Simulation summary

Compound  Symmetry  Case  Functional  Remark  Result  measured
rhombohedral ordered CdSe0.4Te0.6  R3m  -  DFT (PBE)  -  calculated electronic band gap 0.17 eV  CdSe0.4Te0.6 (alloy): band gap 1.32 eV (minimum of gap versus composition)
trigonal Nb4BCS2  P-3m1  -  SevenNet-0 (machine-learned potential)  -  lowest optical-branch frequency at the BZ center (negative for an imaginary mode) -33.52 1/cm  -
cubic manganese aluminum tantalum oxide (Mn2AlTaO6)  Fm-3m  -  DFT (PBEsol)  not the ground state  hole effective mass (harmonic mean over directions) 1.479 m0; maximum spin magnetic moment on a single atom 4.538 Bohr magnetons  -
tetragonal ordered Cd0.8Hg0.2Se  I-4m2  -  PBEsol+D3(BJ)  -  hole effective mass (harmonic mean over directions) 0.096 m0; modulus of rigidity (Hill average) 13.33 GPa; Young's modulus (Voigt–Reuss–Hill average) 37.10 GPa; elastic stiffness constant C11 79.68 GPa; elastic stiffness constant C12 39.89 GPa  -
rhombohedral gallium aluminum oxide (GaAlO3)  R3c  -  SevenNet-0+D3(BJ) (machine-learned potential)  without LO-TO splitting  highest phonon wavenumber at q = 0 (without LO–TO splitting) 704 1/cm  -
orthorhombic intermetallic NbV2In  Ama2  (001) biaxial strain, ε = +0.75%  DFT (PBE)  -  unit cell dimension a 5.110 Å; b lattice parameter 6.914 Å; unit-cell edge length c 7.616 Å; density 7.642 g/cm^3; nearest-neighbor distance averaged over all atoms 2.630 Å; shortest center-to-vertex distance in the Nb coordination polyhedron 2.589 Å  -
Mn3AgN  P-4m2  -0.5% biaxial strain in the (001) plane  DFT (PBE)  -  calculated electronic band gap 0.00 eV  -
monoclinic ordered Zr0.25Ti0.75Si  Pm  -2.4% axial strain in the [100] direction  DFT (PBEsol)  -  volume 15.1 A^3/atom  -